compound	symmetry	case	functional	remark	result
monoclinic As2 Ga8 P3 Sb3	Pm	-1.2% biaxial strain in the (100) plane	DFT-PBE	-	longest distance from Sb to its first shell of neighbours 2.656 Å; strain normal to the (100) plane 0.527 %
cubic Ru1 W7	Im-3m	-	DFT (r2SCAN)	-	density of states within about 0.2 eV of the Fermi level 0.645 states/eV per atom
orthorhombic Cd1 Hg3 S1 Te3	Pmm2	-	Stillinger-Weber (force field)	-	volume 31.3 Å³ per atom
WMoS4	P-6m2	at 6 GPa	MACE-MPA-0+D3(BJ) (machine-learned potential)	-	volume 16.6 Å³ per atom
NiNb2S5	Cmcm	-2.25% biaxial strain in the (010) plane	DFT-PBE	-	density of states within about 0.4 eV of the Fermi level 0.297 states/eV per atom
trigonal titania	P3221	+1.6% biaxial strain in the (0001) plane	PW91	-	lowest optical phonon at the zone centre (negative if imaginary) 40.89 cm⁻¹
trigonal Cd1 Mg3 Se6 Zn2	P3m1	on the lattice of Mg3CdZn2S6	DFT-PBE	-	theoretical smallest direct gap 1.703 eV
SnSiO4	P63mc	-	DFT-PBEsol	doubtful	hole mass (harmonic mean over directions) 2.757 m_e